Calculated properties

Task: estimate the PBEsol result for wurtzite GaN with Zn on 6.25% of the cation sites and W on 2.08% of the cation sites (stress-free, one quasi-random Ga44Zn3WN48 cell, lowest unconstrained path found for polarization reversal in 48 formula units) (remark: not checked against measurements).
Answer: ferroelectric switching energy barrier 103.3 meV per formula unit

Task: estimate the HSE06 (relaxed in HSE06) result for the O-site Cl dopant in amorphous InGaZnO (In/Ga/Zn = 1/3/2) (fourfold-coordinated O site, originally 1.79 Å from Ga, 1.94 and 2.10 Å from two Zn, 2.41 Å from In) (remark: a learned potential made the glass; not checked against measurements; one site in one model; includes a lasting rearrangement of the glass).
Answer: Fermi level, counted upwards from the conduction band minimum, at which the ion takes two electrons and parts into a neutral O vacancy and a distant ion (charge +1) -0.35 eV

Task: estimate the PBEsol on HSE06 geometries result for an iron-on-gallium substitution neighboring an indium-on-gallium substitution (Fe_Ga–In_Ga) in β-Ga2O3 (charge +1, spin 2, on the Ga site with 6 O at a mean 2.00 Å and the Ga site with 6 O at a mean 2.00 Å, about C1 symmetry, nucleus: O with 1 Fe at 1.85 Å and 2 Ga at 1.88 to 2.01 Å, 1.85 Å from the atom with the most spin) (remark: the ground state is unsure).
Answer: isotropic hyperfine parameter a for ¹⁷O -8.76 MHz, electron–nuclear dipolar coupling constant T for ¹⁷O (A∥ = A_iso + 2T) -3.68 MHz, electric quadrupole interaction constant eQV_zz/h of O-17 4.38 MHz and ∫(ρ↑ − ρ↓) dV over the atom's Voronoi cell 0.137 electrons

Q: What does HSE06 on r2SCAN geometries give for an O atom (bonded to 3 In and 1 Ga; 3.27 Å from the defect) at an O vacancy (charge 0; the missing O was bonded to 4 In; nearest metals In at 1.6 Å, In at 2.2 Å, In at 2.2 Å, In at 2.6 Å and In at 3.6 Å) in amorphous In-Ga oxide (In:Ga = 2:1) (remark: such values missed their lab check; a learned potential made the glass; the sign means little, as η is near 1)?
A: The nuclear quadrupole coupling constant C_Q of ¹⁷O is -0.85 MHz.